| compound | symmetry | functional | G-modulus [GPa] | Young's modulus [GPa] |
|---|---|---|---|---|
| monoclinic MgB2O4 | C2/c | r2SCAN | 102 | 253 |
| monoclinic Sr-Zn-In compound Sr2Zn3In | Cm | r2SCAN | 23 | 57 |
| tetragonal Ba-Au-Ga compound BaAu4Ga4 | P4_2/nmc | r2SCAN | 14 | 40 |
| B19 WIr | - | r2SCAN | 197 | 499 |
| cubic samarium vanadium oxide Sm2V2O7 | Fd-3m | r2SCAN+U | 88 | 231 |
| trigonal Er-Pd-In compound Er2Pd3In | P-3m1 | r2SCAN | 29 | 79 |
| hexagonal cobalt silicide Co3Si | P6_3/mmc | LDA | 120 | 317 |
| monoclinic Ag2HgGeTeS3 | Cm | r2SCAN+rVV10 | 15 | 40 |